monoclinic C₁₁H₂₁NO₄ in P2₁ by r²SCAN+rVV10 shifted to the HSE06 gap => onset of direct absorption at 1 per μm 6.71 eV, calculated onset above band gap 0.04 eV, onset of direct absorption at 10 per μm 6.86 eV, direct absorption at 589 nm 0.00 per μm, efficiency of an ideal solar cell 0.5 μm thick by direct absorption 0.0 %